Calculated properties

r²SCAN predicts that Ba2Zn4In3Al (P-4m2) has a real dielectric function ε_1(633 nm) of -2.7 and an imaginary part of the dielectric function at 633 nm of 20.
r²SCAN predicts that ZnIn9Bi2 (P4/mmm) has a real dielectric function ε_1(633 nm) of -35 and an imaginary part of the dielectric function at 633 nm of 22.
r²SCAN gives Y6PtSe2S3 (C2/m) a real dielectric function ε_1(633 nm) of -4.4 and an imaginary part of the dielectric function at 633 nm of 6.6.
r²SCAN predicts that BaAu3P (Cmcm) has a real dielectric function ε_1(633 nm) of -0.31 and an imaginary part of the dielectric function at 633 nm of 16.
r²SCAN gives YMgPt2Al2 (P-3m1) a real dielectric function ε_1(633 nm) of -6.0 and an imaginary part of the dielectric function at 633 nm of 11.
r²SCAN gives Sr3Pt2Si4 (C2/m) a real dielectric function ε_1(633 nm) of 1.4 and an imaginary part of the dielectric function at 633 nm of 13.
r²SCAN predicts that Hf3TaAl2C2 (P3m1) has a real dielectric function ε_1(633 nm) of 3.1 and an imaginary part of the dielectric function at 633 nm of 15.
r2SCAN+rVV10 predicts that CuTe2 (Pnnm) has a real dielectric function ε_1(633 nm) of -3.1 and an imaginary part of the dielectric function at 633 nm of 20.
r²SCAN predicts that CaNi2In3 (Cmcm) has a real dielectric function ε_1(633 nm) of -0.31 and an imaginary part of the dielectric function at 633 nm of 17.
r²SCAN predicts that Ti4MoSe4 (I4/m) has a real dielectric function ε_1(633 nm) of 1.3 and an imaginary part of the dielectric function at 633 nm of 19.
r2SCAN+rVV10 predicts that ZrSb (P6_3/mmc) has a real dielectric function ε_1(633 nm) of 6.7 and an imaginary part of the dielectric function at 633 nm of 13.
r²SCAN gives LaNbSn3 (P63/mmc) a real dielectric function ε_1(633 nm) of 9.0 and an imaginary part of the dielectric function at 633 nm of 24.
r²SCAN predicts that Ta5V (Cmcm) has a real dielectric function ε_1(633 nm) of 6.1 and an imaginary part of the dielectric function at 633 nm of 34.
r²SCAN gives Ce3Ru4Al12 (P63/mmc) a real dielectric function ε_1(633 nm) of 4.6 and an imaginary part of the dielectric function at 633 nm of 20.
r²SCAN predicts that β-V4As3 has a real dielectric function ε_1(633 nm) of 5.3 and an imaginary part of the dielectric function at 633 nm of 18.
r²SCAN gives Sc4NiCu2Ga (R-3m) a real dielectric function ε_1(633 nm) of 1.4 and an imaginary part of the dielectric function at 633 nm of 11.
r²SCAN predicts that La4CuAu3 (Pmm2) has a real dielectric function ε_1(633 nm) of -9.6 and an imaginary part of the dielectric function at 633 nm of 13.
r²SCAN gives TiTa5Nb4 (C2/m) a real dielectric function ε_1(633 nm) of -4.1 and an imaginary part of the dielectric function at 633 nm of 9.7.
r²SCAN gives Hf4RuZn3 (P4/mmm) a real dielectric function ε_1(633 nm) of 0.68 and an imaginary part of the dielectric function at 633 nm of 30.
r²SCAN predicts that NiZr2Se4 (Cm) has a real dielectric function ε_1(633 nm) of 7.6 and an imaginary part of the dielectric function at 633 nm of 9.8.
r²SCAN gives Ir4InSb12 (Im-3) a real dielectric function ε_1(633 nm) of 26 and an imaginary part of the dielectric function at 633 nm of 17.
r²SCAN predicts that NbCrB2 (Amm2) has a real dielectric function ε_1(633 nm) of 6.7 and an imaginary part of the dielectric function at 633 nm of 20.
r²SCAN predicts that ZrP2 (I4/mcm) has a real dielectric function ε_1(633 nm) of 15 and an imaginary part of the dielectric function at 633 nm of 9.5.
r²SCAN predicts that ZnZr4S8 (R-3m) has a real dielectric function ε_1(633 nm) of 7.6 and an imaginary part of the dielectric function at 633 nm of 1.2.
r²SCAN gives V3RuIr2 (P4/mmm) a real dielectric function ε_1(633 nm) of 7.7 and an imaginary part of the dielectric function at 633 nm of 39.
r²SCAN predicts that Sc5PtZn4 (P4/mmm) has a real dielectric function ε_1(633 nm) of -0.62 and an imaginary part of the dielectric function at 633 nm of 14.
r²SCAN predicts that Ba2Pt6GeSb (R-3m) has a real dielectric function ε_1(633 nm) of 2.6 and an imaginary part of the dielectric function at 633 nm of 15.
r2SCAN+rVV10 predicts that La3AuN (Cmcm) has a real dielectric function ε_1(633 nm) of -3.1 and an imaginary part of the dielectric function at 633 nm of 12.
r2SCAN+U gives SrYNiO4 (I4mm) a real dielectric function ε_1(633 nm) of 3.0 and an imaginary part of the dielectric function at 633 nm of 2.0.
r²SCAN gives Ru3CuGa4 (Pmmm) a real dielectric function ε_1(633 nm) of 5.3 and an imaginary part of the dielectric function at 633 nm of 18.
r2SCAN+rVV10 gives BiSn2Te3 (Immm) a real dielectric function ε_1(633 nm) of -24 and an imaginary part of the dielectric function at 633 nm of 30.
r²SCAN gives La2Pd4Ga3Al (P-4m2) a real dielectric function ε_1(633 nm) of -7.2 and an imaginary part of the dielectric function at 633 nm of 14.